crystal & symmetry & case & functional & remark & result \\
\hline
bixbyite La2O3 & - & As dopant on a La site, substitutional site 8a, coordination number 6 with O ligands, mean bond length at the site 2.45 Å & G₀W₀@r2SCAN + r2SCAN relaxation energies & r2SCAN misplaces the host's 4f levels; the host's gap may be too narrow; not converged with the cell's size; not checked against measurements & (2+/0) thermodynamic transition level above the valence band edge 2.07 eV \\
Ni(CH2CHCH2)(ads) → Ni(CH2CHCH)(ads) + H(ads) on NiSi(010) (Ni/Si termination, b < a < c) & - & - & r2SCAN+rVV10//rev-vdW-DF2 & this method puts whole depositions too far uphill & ΔE_rxn (species adsorbed separately) 0.10 eV \\
all-amorphous HfO2-on-In3GaZn2O8 stack & - & O atom (bonded to 1 Zn at 1.98 Å and 2 Hf at 2.02 to 2.04 Å; 2.2 Å from the defect's centre; 1.5 Å into the amorphous HfO2 from the interface) at an O vacancy with added NH (charge +2; 0.4 Å into the amorphous In3GaZn2O8 from the interface) in a stack & HSE06 & one small model of the interface; includes a wider rearrangement of the stack; the passivant doesn't stay bonded at the defect; a lower structure may be missing & IAO-derived net atomic charge q(O) in the ground state -0.93 e \\
amorphous In-Ga-Zn-O (In:Ga:Zn = 2:3:1) & - & Ga atom (bonded to 3 O and 1 H; to 4 O without the defect; 1.56 Å from the defect) at an O vacancy with one H 2.9 Å away (charge -1; as H on metal; the missing O was bonded to 1 In and 2 Ga; the metals nearest to the vacant site are Ga at 1.4 Å, Ga at 1.6 Å, In at 2.2 Å, Ga at 2.8 Å and Ga at 3.5 Å) & LAK on r2SCAN geometries & such values missed their lab check; a learned potential made the glass; metals trap two of the electrons, and in HSE06 such forms are almost never as stable as charge +1 & ⁷¹Ga NMR quadrupolar coupling parameter C_Q -12.1 MHz \\
hydroxylated wurtzite ZnO(0001), with 5.6 bridging OH per nm² & - & Mo atom (bonded to 6 C) of intact adsorbed Mo(CO)6, coverage 0.92 per nm² & r2SCAN+rVV10 & the slab has an unscreened polarization field; a bond of the surface opens & shortest Mo–C bond 1.98 Å; maximum bond distance r_max(Mo–C) 2.24 Å; height relative to the topmost heavy atom of the surface before adsorption 2.6 Å \\
MgF2(110) & - & ligand transfer F* + GeCl4 → Cl* + GeFCl3, which hands Cl to a top Mg atom (originally bonded to 5 F), 1.58 nm² cell & rev-vdW-DF2//r2SCAN+rVV10 & r2SCAN+rVV10 missed its lab check on barriers; the products lie above the transition state; the saddle covers only part of the step & barrier height measured from the adsorbed state 0.48 eV; ETS relative to the separated reactants -0.12 eV \\
the aqueous cleavage of the Si-N bond of SiCl(OH)2-NHSiH3 (a cluster model of nitride with leftover Cl) by OH⁻ with N(CH3)4⁺ & - & 3 further explicit waters, etchant at 1 mol/L, its parts already together, associative path & r2SCAN-D4/SMD//B3LYP-D4 & this method missed its lab check; the change with temperature is unreliable; ωB97M-V's Si-N barriers are far below those from measured etch rates & log10(k_Eyring/s⁻¹) per bond at 80 °C with 1 mol/L pre-associated etchant 3.1 \\
the aqueous oxidation of the Si-Si bond of SiH3-SiH3 (a cluster model of silicon) by H2O2 with H3O⁺ & - & 3 further explicit waters, etchant at 1 mol/L, its parts already together, one-step oxidation & LC-ωPBE-D3(BJ)/SMD//B3LYP-D4 & this method missed its lab check; the change with temperature is unreliable & log10(k_Eyring/s⁻¹) per bond at 80 °C with 1 mol/L pre-associated etchant -10.6 \\
adsorbate-free Co(0001) & - & surface Co atom (bonded to 9 Co, and to Cl of the adsorbate; 0.1 Å above the adsorbate-free surface's top heavy atom; one of 9 alike) beside reacted PCl3 (split into P (on Co) and 3 × Cl (on Co)), areal coverage of 1.19 per square nanometer & RPBE ΔSCF on r2SCAN+rVV10 geometries & its lab check passed, but had no case like this; other products may be lower; about the mean of a spin-split line & Co 2p3/2 BE shift from the substrate signal -0.19 eV \\
F on O's site in amorphous In-Ga-Zn oxide (In:Ga:Zn = 1:4:1) & - & at an O site originally bonded to Ga at 1.81 Å, Ga at 1.93 Å, Ga at 1.94 Å, Fermi level at the conduction band minimum, against ½F2 and ½O2 & HSE06 & a learned potential made the glass; not checked against measurements; one site in one model & energy of formation for charge state +1 -0.29 eV \\
Al3Ru2 & I4/mmm & bound S–vacancy pair, with the vacancy on the Al site,, lowest-energy Al site & r2SCAN+rVV10 on rescaled r2SCAN geometries & not checked against measurements & log10 of the vacancy-to-host-atom ratio at which half of the sulfur is trapped at 100 °C -66.1; log10 of the vacancy-to-host-atom ratio at which half of the sulfur is trapped at 400 °C -37.0; log10 of the vacancy-to-host-atom ratio at which half of the sulfur is trapped at 800 °C -23.5 \\
Mn substituting for Co at the Σ3 (112)[1-10] symmetric tilt grain boundary in fluorite CoSi2 & - & one solute atom per 1.04 nm² & r²SCAN & not checked against measurements; the fracture surfaces are metastable; the host has moments that may be an artifact & Rice-Wang change in work of separation per solute atom, solute at its most stable site on either fracture surface (negative if embrittling) -1.06 eV; change in the Griffith work of interfacial separation due to the solute (most stable site on either fracture surface) -0.16 J/m2; ΔE_seg,surf vs substitutional site in bulk CoSi2, most stable site on either fracture surface, negative if bound -1.78 eV \\
reaction 2 Al(C2H5)3(g) + 1/3 Ru3(CO)12(g) → RuAl2(s) + 6 C2H4(g) + 4 CO(g) + 3 H2(g) & - & - & r2SCAN+rVV10//rev-vdW-DF2 & this method missed its lab check, putting depositions too far uphill & ΔE_elec of reaction 7.10 eV; free energy of reaction, ΔGr, at 200 °C and a partial pressure of 1 bar for each gas -0.71 eV; free energy of reaction, ΔGr, at 300 °C and a partial pressure of 1 bar for each gas -2.11 eV; free energy of reaction, ΔGr, at 400 °C and a partial pressure of 1 bar for each gas -3.49 eV \\
Ru/o-Hf0.5Zr0.5O2/Ru stack in short circuit ((111)-oriented Pca2_1 film, (0001)-oriented metal) & - & 6 cation planes thick, ordered alloy, hcp Ru strained to fit the film, abrupt single-domain model, polarization counted from cubic fluorite, with Mo in place of all the outermost cations and 1 O added for each outermost cation at its top interface, polarized toward the top interface & LDA on r2SCAN+rVV10 geometries & not checked against measurements; rough, as the potential in the film isn't linear; the film became distorted at an interface & Ez in the film (+z along the out-of-plane polarization) 1.9 MV/cm \\
Cu2Al3 & P-3m1 & randomly placed Al atoms on Cu sites, 6.0 per 100 lattice sites, or 15% of the Cu sites & r2SCAN on PBEsol geometries & a cell changed shape, which a film might not allow; it may no longer have this structure & electronic density of states at the Fermi energy, N(EF) 0.27 states/(eV atom) \\
GaAs & F-43m & substitutional Fe on the Ga sublattice at an anti-phase boundary on (110), after shear displacement parallel to the boundary plane, starting from the ideal structure, defect charge q = 0 & HSE06 on r2SCAN geometries & not checked against measurements; an electronic state is unsure; the guest's magnetic state differs between sites & E_seg at the site nearest the fault plane, negative for binding 0.003 eV \\
α-cristobalite SiO2(101) with 4.9 single silanols per nm² & - & reaction O-AlMeCl* + H → O-AlMe* + HCl (ligand's removal by a hydrogen atom; following O-H* + AlMe2Cl → O-AlMeCl* + CH4; the grafted Al is bonded to one O and one OH of the surface), 1.63 nm² cell & r2SCAN+rVV10 & no other adsorption site was searched & ΔZPE_ads (pre-reaction state) 0.03 eV \\
the reaction WO2F2* → WO2F* + F* on Si-terminated tetragonal WSi2(112) precovered with 4.8 O per nm² & - & 1.24 nm² cell & rev-vdW-DF2 & this method missed its lab check on clean surfaces' barriers; the surface itself rearranges; the barrier may be too high, as the path starts above the reactants' lowest state; the saddle has no imaginary mode on a rigid slab & activation barrier relative to the adsorbed reactant 0.42 eV; Ea of the reverse step, with the products adsorbed apart as the reference 0.92 eV \\
B on Si's site with added H near the interface of pseudomorphic Si0.75Ge0.25 on Si(001) & - & 7.5 Å into the Si from interface 1 & HISS & one site in one model; a metastable level in HSE06; the passivant doesn't stay bonded at the defect; the same calculation in HSE06 missed its lab check & -1/-2 CTL relative to the Si0.75Ge0.25 VBM 0.69 eV \\
reaction Mo(CH2CHCH2)4(g) + SiH4(g) → Mo(CH2CHCH2)3(SiH3)(g) + CH3CHCH2(g) & - & - & r2SCAN-D4//ωB97X-D3(BJ) & not checked against measurements & heat of reaction ΔH at 298 K 6.6 kJ/mol \\
the reaction 7 Al(CH3CH(CH2)CH3)3(g) + ZrCl4(g) → ZrAl3(s) + 4 Al(CH3CH(CH2)CH3)2Cl(g) + 13 CH3C(CH2)CH3(g) + 13/2 H2(g) & - & - & rev-vdW-DF2 & this method missed its lab check, putting depositions too far uphill & ΔE_elec of reaction 7.74 eV; free energy of reaction, ΔGr, at 200 °C and a partial pressure of 1 bar for each gas -5.11 eV; free energy of reaction, ΔGr, at 300 °C and a partial pressure of 1 bar for each gas -7.40 eV; free energy of reaction, ΔGr, at 400 °C and a partial pressure of 1 bar for each gas -9.70 eV \\
Cu2Lu & Imma & - & TASK & not checked against measurements & SF, summed over both spins 27.3 Å⁻²; mean Fermi velocity vF 6.40 ×10⁵ m/s; electronic density of states at the Fermi energy, N(EF) 0.497 states/(eV atom) \\
O interstitial near the SiO2/4H-SiC(11-20) interface & - & on the amorphous SiO2 side of interface 1 at 3.5 Å, 1 O + 1 Si neighbours in the +1 state and 2 Si in the -2 state & r²SCAN & one site in one model; one charge is only metastable; not converged with the cell's size; the same calculation in HSE06 missed its lab check & +1/0 trap level above the valence band edge of 4H-SiC -1.51 eV \\
O vacancy near the interface of a-SiO2 on ML MoS2 & - & 3.2 Å into the amorphous SiO2 from interface 1, total charge 0, reaction: Si-Si + H2O → Si-OH + H-Si & RPBE + transition-state theory with a kT/h prefactor & one path at one site in one model; an end point may not be fully relaxed; may include a change elsewhere in the stack; not checked against measurements & base-10 logarithm of the reverse rate constant (s⁻¹) including zero-point energy at 125 °C -16.8; base-10 logarithm of the reverse rate constant (s⁻¹) including zero-point energy at 400 °C -4.4 \\